Simulation summary

Q: What does HSE06+D3 give for Cs4NbAsS3 (space group P1)?
A: The volume is 34.8 Å³/atom.

Q: What does r²SCAN give for Th<sub>3</sub>(BO<sub>3</sub>)<sub>4</sub> (space group I-43d)?
A: The net moment is 0.00 μB/atom.

Q: What does HSE06 give for GaAl<sub>2</sub>N<sub>3</sub> (space group Cmc2<sub>1</sub>)?
A: The volume is 10.7 Å³/atom.

Task: estimate the r²SCAN result for a (01-15)-oriented Ti<sub>3</sub>Mo<sub>2</sub>Tc<sub>2</sub> surface (space group R-3m).
Answer: surface energy 2.94 J/m2

Q: What does r²SCAN give for Zr<sub>4</sub>GaSi<sub>7</sub> (space group Imm2)?
A: The net moment is 0.00 μB/atom.

Q: What does r²SCAN give for Mg<sub>13</sub>TeS<sub>12</sub> (space group C2/m)?
A: The density is 2.89 g/cm³ and the cohesive energy is 3.90 eV/atom.

Q: What does r²SCAN+rVV10 give for Ge<sub>2</sub>TeS<sub>3</sub> (space group Cmm2)?
A: The density is 3.98 g/cm³, the energy above competing phases is 70 meV/atom and the cohesive energy is 3.53 eV/atom.

Q: What does HSE06 give for In3AlO6 (space group Pnma)?
A: The computed band gap is 2.91 eV.

Q: What does G0W0 from r²SCAN (with r²SCAN's spin-orbit coupling added) give for Na<sub>3</sub>LiZr<sub>2</sub>O<sub>6</sub> (space group C2/m)?
A: The computed least direct gap by G0W0 with spin-orbit coupling is 7.04 eV and the computed excess of the least direct gap over the band gap by G0W0 with spin-orbit coupling is 0.04 eV.

Q: What does HSE06 give for CdSnGeO<sub>5</sub> (space group C2/c)?
A: The computed band gap is 3.49 eV.

Q: What does r²SCAN give for WFeSi (space group F-43m)?
A: The energy of formation is -0.16 eV/atom.

Task: estimate the r²SCAN result for Re<sub>7</sub>CN<sub>2</sub> (space group P-6m2).
Answer: surface energy of the lowest termination of the easiest face at the C-rich limit 1.48 J/m² and work function of the lowest termination of the easiest face at the C-rich limit 5.84 eV

Task: estimate the HSE06 result for Li<sub>23</sub>N<sub>8</sub>H (space group Pmn2<sub>1</sub>).
Answer: computed band gap 2.54 eV

Task: estimate the r²SCAN result for BaSrSc<sub>6</sub>Ta<sub>2</sub>Os<sub>6</sub>Sb<sub>2</sub> (space group P4mm).
Answer: bulk modulus 78 GPa

Task: estimate the r²SCAN result for a (100)-oriented YCu<sub>4</sub>Au surface (space group F-43m).
Answer: surface energy 1.56 J/m2

Q: What does r²SCAN give for YAlO<sub>3</sub> (space group R-3c)?
A: The hole self-trapping energy is 0.47 eV and the depth of the self-trapped hole's level is 1.54 eV.